Within r2SCAN, FeNi₃Al (space group C2/m) is found to have a mean atomic volume of 11.3 A^3/atom. CaInAs (space group P4/nmm) was studied in r2SCAN+rVV10, where its modulus of elasticity in shear equals 24.9 GPa, its elastic modulus equals 62.3 GPa, its Poisson ratio equals 0.25, its theoretical density equals 4.75 g/cm3, its bulk modulus −V(∂P/∂V) equals 41.9 GPa and its universal anisotropy index A^U equals 0.79.